Simulation summary

pre-reactive complex for gas-phase ligand exchange between WH2F4 and BH3 to form WH3F3 and BH2F, total electron spin 0 by ωB97X-D3(BJ) => W-F distance (bond that the reaction breaks) 1.83 Å, W-F Mayer bond order (bond that the reaction breaks) 1.12, B-H distance (bond that the reaction breaks) 1.30 Å, B-H Mayer bond order (bond that the reaction breaks) 0.51, W-H distance (bond that the reaction forms) 1.88 Å, W-H Mayer bond order (bond that the reaction forms) 0.43
exchange reaction WO2Cl2(g) + SiF4(g) → WO2ClF(g) + SiClF3(g) by ωB97X-D3(BJ) => W-F distance (new bond in the first product) 1.85 Å, W-F Mayer bond order (new bond in the first product) 0.96, Hirshfeld charge on the W in the first product 0.89 e, Si-Cl distance (new bond in the second product) 2.00 Å, Si-Cl Mayer bond order (new bond in the second product) 1.28, Hirshfeld charge on the Si in the second product 0.59 e
transition state for the gas-phase ligand-exchange reaction WOF4 + Ga(CH3)3 → WO(CH3)F3 + Ga(CH3)2F, singlet-state reaction by ωB97X-D3(BJ) => W-F distance (breaking bond) 2.58 Å, W-F Mayer bond order (breaking bond) 0.14, Ga-C distance (breaking bond) 2.91 Å, Ga-C Mayer bond order (breaking bond) 0.07, W-C distance (forming bond) 2.16 Å, W-C Mayer bond order (forming bond) 0.98
reactant complex of the protolysis reaction WOF4 + CH3CH(CH3)OH → WO(CH3CH(CH3)O)F3 + HF in the gas phase, total electron spin 0 by ωB97X-D3(BJ) => W-F distance (bond that the reaction breaks) 1.87 Å, W-F Mayer bond order (bond that the reaction breaks) 0.97, H-O distance (bond that the reaction breaks) 0.97 Å, H-O Mayer bond order (bond that the reaction breaks) 0.94, W-O distance (bond that the reaction forms) 2.33 Å, W-O Mayer bond order (bond that the reaction forms) 0.26
exchange reaction WOF4(g) + SiH2Cl2(g) → WH(O)F3(g) + SiHCl2F(g) by ωB97X-D3(BJ) => W-F distance (reacting bond in the first reactant) 1.85 Å, W-F Mayer bond order (reacting bond in the first reactant) 1.02, Hirshfeld charge on the W in the first reactant 1.01 e, Si-H distance (reacting bond in the second reactant) 1.47 Å, Si-H Mayer bond order (reacting bond in the second reactant) 0.94, Hirshfeld charge on the Si in the second reactant 0.35 e